Q: What does PBEsol give for Co2NiSn (Fm-3m)?
A: The lowest optical phonon at the zone centre (negative if imaginary) is 162.0 cm⁻¹.

Q: What does SevenNet-0 (machine-learned potential) give for SiP2O7 (No. 176)?
A: The lowest optical phonon at the zone centre (negative if imaginary) is 89.23 cm⁻¹.

Q: What does GFN1-xTB (tight binding) give for omega-Ti (+1.6% biaxial strain in the (11-20) plane, other dimensions held)?
A: The lowest optical phonon at the zone centre (negative if imaginary) is 12.66 cm⁻¹.

Q: What does PBE give for Sn3Se2Te (No. 164) (-0.75% biaxial strain in the (0001) plane)?
A: The lowest optical phonon at the zone centre (negative if imaginary) is -42.38 cm⁻¹.

Task: estimate the vdW-DF-cx result for InOBr (Pmmn) (+4.5% uniaxial strain along [010]).
Answer: lowest optical phonon at the zone centre (negative if imaginary) 49.12 cm⁻¹

Task: estimate the MACE-MPA-0+D3(BJ) (machine-learned potential) result for TiSiO4 (F-43m).
Answer: lowest optical phonon at the zone centre (negative if imaginary) -76.35 cm⁻¹

Task: estimate the PBE+D3(BJ) result for InTe (Fm-3m) (-3% uniaxial strain along [001], other dimensions held).
Answer: lowest optical phonon at the zone centre (negative if imaginary) 83.39 cm⁻¹

Task: estimate the PET-OMAD-S+D3(BJ) (machine-learned potential) result for CdI2-type HfSe2 (+1.6% biaxial strain in the (0001) plane, other dimensions held).
Answer: lowest optical phonon at the zone centre (negative if imaginary) 101.1 cm⁻¹

Task: estimate the SevenNet-l3i5 (machine-learned potential) result for Hf3W3Ti2C4 (No. 156).
Answer: lowest optical phonon at the zone centre (negative if imaginary) -54.00 cm⁻¹

Q: What does MACE-MPA-0 (machine-learned potential) give for Sc5InN6 (No. 10) (+2% uniaxial strain along [010])?
A: The lowest optical phonon at the zone centre (negative if imaginary) is 114.3 cm⁻¹.

Q: What does MACE-MPA-0 (machine-learned potential) give for Ti4CN3 (P-3m1)?
A: The lowest optical phonon at the zone centre (negative if imaginary) is 100.6 cm⁻¹.

Q: What does r²SCAN give for a sheet of MoTe2?
A: The lowest optical phonon at the zone centre (negative if imaginary) is 117.3 cm⁻¹.

Task: estimate the EAM (force field) result for TaCu5 (P6322).
Answer: lowest optical phonon at the zone centre (negative if imaginary) 61.09 cm⁻¹

Q: What does EAM (force field) give for PtNiCu2 (C2/m) (at 1.5 GPa)?
A: The lowest optical phonon at the zone centre (negative if imaginary) is 99.35 cm⁻¹.

Q: What does PBEsol give for AgIn (No. 12)?
A: The lowest optical phonon at the zone centre (negative if imaginary) is 68.08 cm⁻¹.

Task: estimate the PET-OMAD-S (machine-learned potential) result for Ta2MoLi (Fm-3m) (on the lattice of Ta2MoZn).
Answer: lowest optical phonon at the zone centre (negative if imaginary) 109.3 cm⁻¹

Q: What does PBEsol give for PbSnTe2 (No. 123)?
A: The lowest optical phonon at the zone centre (negative if imaginary) is 19.34 cm⁻¹.

Task: estimate the PET-MAD-S 1.6 (machine-learned potential) result for AuInSe2 (P3m1).
Answer: lowest optical phonon at the zone centre (negative if imaginary) 27.25 cm⁻¹

Q: What does r²SCAN give for Hg3SSe2 (No. 119)?
A: The lowest optical phonon at the zone centre (negative if imaginary) is 11.69 cm⁻¹.

Q: What does revPBE give for Ga2NAs (P-4m2)?
A: The lowest optical phonon at the zone centre (negative if imaginary) is 96.16 cm⁻¹.

Q: What does PBE give for In2NiSn (No. 225)?
A: The lowest optical phonon at the zone centre (negative if imaginary) is -67.91 cm⁻¹.

Task: estimate the PBE result for MgSiN2 (No. 156).
Answer: lowest optical phonon at the zone centre (negative if imaginary) 207.6 cm⁻¹

Q: What does BKS (force field) give for orthorhombic tridymite (SiO2) (No. 20) (-2% biaxial strain in the (001) plane)?
A: The lowest optical phonon at the zone centre (negative if imaginary) is 44.59 cm⁻¹.

Task: estimate the MACE-MPA-0 (machine-learned potential) result for Sr2NbZrO6 (No. 123).
Answer: lowest optical phonon at the zone centre (negative if imaginary) -129.2 cm⁻¹

Task: estimate the PBE result for MgZn3O4 (No. 121) (-3% biaxial strain in the (100) plane).
Answer: lowest optical phonon at the zone centre (negative if imaginary) 136.3 cm⁻¹

Q: What does SevenNet-0 (machine-learned potential) give for NbMoPt6 (No. 187)?
A: The lowest optical phonon at the zone centre (negative if imaginary) is 47.81 cm⁻¹.

Task: estimate the PBEsol result for a 2D slab of TaS2 (-1.5% biaxial strain in its plane).
Answer: lowest optical phonon at the zone centre (negative if imaginary) 232.5 cm⁻¹

Q: What does PBE give for LiAgO (No. 139)?
A: The lowest optical phonon at the zone centre (negative if imaginary) is 68.99 cm⁻¹.

Q: What does PET-OMat-S (machine-learned potential) give for cinnabar-type HgTe?
A: The lowest optical phonon at the zone centre (negative if imaginary) is 18.90 cm⁻¹.

Q: What does PBE give for NaNCO (R3m) (+1.6% uniaxial strain along [0001])?
A: The lowest optical phonon at the zone centre (negative if imaginary) is 108.1 cm⁻¹, the mean electronic relative permittivity is 2.138, the long-wavelength refractive index (mean over directions) is 1.462 and the birefringence (extraordinary less ordinary index) is 0.254.
Experimentally, unstrained NaNCO (F5_1 type, R3m) has a refractive index of 1.627 (at 589 nm, along c).

Task: estimate the PBEsol result for Al6P5N (P31m) (-1.2% biaxial strain in the (0001) plane).
Answer: lowest optical phonon at the zone centre (negative if imaginary) 106.8 cm⁻¹, mean electronic relative permittivity 8.471 and long-wavelength refractive index (mean over directions) 2.911

Task: estimate the MACE-MPA-0 (machine-learned potential) result for YNbO4 (No. 115).
Answer: lowest optical phonon at the zone centre (negative if imaginary) -182.8 cm⁻¹